adsorbate-free (-111) face of monoclinic-phase HfO2, band of the skeletal bend at N bonded to two C and two Hf (mixed with the antisymmetric Hf-N stretch of N bonded to two C and two Hf; skeletal bend at Hf bonded to N and six O; the lower in wavenumber of 2 such; one mode per cell) at the reacting site after the step SiMe3(NMe2) → SiMe3* + NMe2*, supercell cross-section 1.3 nm² / DFT-PBEsol (remark: not checked against measurements; the product may have lower forms; less sure, as it couples to atoms that were held) / infrared intensity (per cell, field normal to the surface): 4.3 km/mol
clean (100) face of silicon with p(2×2)-ordered buckled dimers, band of the torsion of CH3 bonded to N (one mode per cell) at the reacting site after the step Hf(NEtMe)4 → Hf(NEtMe)3* + NEtMe*, supercell cross-section 1.2 nm² / DFT-PBEsol (remark: not checked against measurements; the product may have lower forms; rough, from few k-points) / infrared intensity (per cell, summed over both in-plane directions): 0.7 km/mol
hydroxylated α-Al2O3(0001) (15.3 bridging OH/nm²), band of the bend of OH bonded to two Al (the 4th highest in wavenumber of 4 such; one mode per cell) at the reacting site after the step O-H* + O-HfCl3* → (O)2HfCl2* + HCl (earlier: HfCl4 binds at O-H and loses Cl as HCl), supercell cross-section 1.4 nm² / DFT-PBEsol (remark: not checked against measurements; the product may have lower forms; less sure, as it couples to atoms that were held) / infrared intensity (per cell, field normal to the surface): 0.7 km/mol
β-Si3N4(0001) with 6.0 NH2 and 6.0 NH per nm², band of the symmetric N-C stretch of CH3 bonded to N (mixed with the rock of CH3 bonded to N; 2 modes per cell) at the reacting site after the step N-H* + HfCp(NMe2)3 → N-Hf(C5H5)(NMe2)2* + HNMe2, 1.5 nm² cell / DFT-PBEsol (remark: not checked against measurements; the product may have lower forms) / infrared intensity (per cell, field normal to the surface): 11 km/mol
low-cristobalite SiO2(101) (single-silanol coverage: 4.9 nm⁻²), band of the O-H stretch of OH bonded to Si (one mode per cell) at the reacting site after the step O-H* + SiMe3Cl → O-SiMe2Cl* + CH4, supercell cross-section 1.6 nm² / DFT-PBEsol (remark: not checked against measurements; the product may have lower forms) / infrared intensity (per cell, field normal to the surface): 9.5 km/mol
Ge(100)-(2×1) with coadsorbed OH and H (one pair per dimer, all OH along one edge of the dimer row), band of the Ge-H stretch of GeH bonded to three Ge (3 modes per cell) at the reacting site after the step O-H* + HfCl4 → O-HfCl3* + HCl, supercell cross-section 1.3 nm² / DFT-PBEsol (remark: not checked against measurements; the product may have lower forms; rough, from few k-points) / infrared intensity (per cell, summed over both in-plane directions): 82 km/mol